First-principles data

Q: What does r2SCAN meta-GGA give for the (1 1 0) surface of SrPdSi (P2_13)?
A: The surface energy is 1.09 J/m2.

Task: estimate the r2SCAN+rVV10 result for the (1 0 0) surface of TlBi15O8F32 (P1).
Answer: surface energy 0.55 J/m2

Q: What does r2SCAN meta-GGA give for the (2 0 -5) surface of CaSc4O6 (C2/m)?
A: The surface energy is 1.31 J/m2.

Task: estimate the r2SCAN+rVV10 result for the (01-13) surface of Zr3C (P-3m1).
Answer: surface energy 1.90 J/m2

Task: estimate the r2SCAN meta-GGA result for the (0001) surface of Y5Zr2N6F2 (R-3m).
Answer: surface energy 0.11 J/m2

Task: estimate the r2SCAN meta-GGA result for the (01-12) surface of Si2AsH4 (R-3).
Answer: surface energy 0.10 J/m2

Task: estimate the r2SCAN+rVV10 result for the (110) surface of HfTi2O6 (C2/m) (remark: perhaps lowered by a distortion).
Answer: surface energy 1.09 J/m2

Task: estimate the r2SCAN meta-GGA result for the (0001) surface of NaTaS2 (P6_3/mmc) (different surface termination) (remark: may be polar).
Answer: surface energy 1.09 J/m2

Q: What does r2SCAN meta-GGA give for the (110) surface of OsGe (P213)?
A: The surface energy is 1.78 J/m2.

Q: What does r2SCAN meta-GGA give for the (1 1 2) surface of Al4SiC4 (I-42m) (remark: may be polar)?
A: The surface energy is 1.87 J/m2.

Task: estimate the r2SCAN meta-GGA result for the (1 1 3) surface of HfZn2Al (P4/mmm).
Answer: surface energy 1.96 J/m2

Q: What does r2SCAN+rVV10 give for the (10-10) surface of H2SiCO (P-62m)?
A: The surface energy is 0.10 J/m2.

Q: What does r2SCAN+rVV10 give for the (0 0 1) surface of HfZr4Ti2TcSe16 (C2/m)?
A: The surface energy is 0.17 J/m2.

Q: What does r2SCAN meta-GGA give for the (2-1-12) surface of Pt2ThO6 (P-31m)?
A: The surface energy is 1.59 J/m2.

Task: estimate the r2SCAN meta-GGA result for the (01-11) surface of YAl2Si2 (P-3m1).
Answer: surface energy 0.86 J/m2

Task: estimate the r2SCAN meta-GGA result for the (100) surface of SrLa2Ga2O7 (Ama2) (remark: may be polar).
Answer: surface energy 2.59 J/m2

Q: What does r2SCAN+rVV10 give for the (1 2 1) surface of MgZnSn2As4 (I-4)?
A: The surface energy is 0.83 J/m2.

Task: estimate the r2SCAN meta-GGA result for the (1 2 3) surface of Zr5Al13Ge2 (I-4).
Answer: surface energy 1.37 J/m2

Q: What does r2SCAN+rVV10 give for the (110) surface of Zn5In4As4Te5 (Cmc21)?
A: The surface energy is 0.51 J/m2.

Q: What does r2SCAN meta-GGA give for the (01-12) surface of HfTi2B6 (R-3m)?
A: The surface energy is 3.22 J/m2.

Q: What does r2SCAN meta-GGA give for the (1 1 1) surface of Heusler Ru2HfAl?
A: The surface energy is 2.69 J/m2.

Task: estimate the r2SCAN meta-GGA result for the (100) surface of Ru2TaIn (Fm-3m).
Answer: surface energy 2.68 J/m2

Q: What does r2SCAN+rVV10 give for the (0001) surface of Li12Ag12Cu10Se3I32 (P3)?
A: The surface energy is 0.27 J/m2.

Q: What does r2SCAN+rVV10 give for the (1 0 0) surface of Hg5In2Te8 (I-4m2)?
A: The surface energy is 0.32 J/m2.